Computed values

| formula | case | theory | remark | quadrupole coupling C_Q of ¹⁷O [MHz] |
|---|---|---|---|---|
| amorphous oxide with a metal composition of In:Ga:Zn = 3:2:1 | O atom (bonded to 3 Ga; 3.71 Å from the defect) at interstitial H (charge -1; as a hydroxyl; nearest metals Ga at 2.6 Å, Ga at 2.6 Å, In at 2.6 Å, Ga at 2.6 Å and In at 2.7 Å) | LAK on r²SCAN geometries | such values missed their lab check; a learned potential made the glass; it may ionize in a larger cell; metals trap two of the electrons, and in HSE06 such forms are almost never as stable as charge +1 | 5.96 |